Q: What does AMSET (on r²SCAN's bands) give for ZnAl4As4Se (R3m)?
A: The mobility of electrons in the cell is 239.8 cm²/(V s) and the mobility of holes in the cell is 113.3 cm²/(V s).

Task: estimate the GW (G₀W₀@r²SCAN) result for Bi4O17Ra8 (Cm, no. 8).
Answer: calculated band gap 2.27 eV

Task: estimate the r²SCAN+rVV10 result for KTe8V5 (C2/m, no. 12).
Answer: volume 26.4 Å³ per atom

Task: estimate the r²SCAN+rVV10 result for B2H8Na3 (R-3m, no. 166).
Answer: mean energy to give off all its H2 1.13 eV per molecule

Q: What does r²SCAN+U give for MnO5Ti2 (Cmcm, no. 63)?
A: The density is 4.04 g/cm³.

Task: estimate the r2SCAN result for Nb3Mn7FeIn (P3m1).
Answer: formation energy -0.01 eV per atom

In the lab, Cu2SiTe4Zn (stannite, I-42m) shows a band gap of 1.47 eV (300 K, direct).
Task: estimate the HSE06+D3 result for kesterite Cu2SiTe4Zn.
Answer: calculated band gap 1.46 eV

Task: estimate the a test of r²SCAN+U's magnetic order (no splitting calculated) result for Fe2TiO5 (ferric titanate) (Cmcm, no. 63) (remark: not an altermagnet).
Answer: mean altermagnetic splitting in HSE06 0.000 eV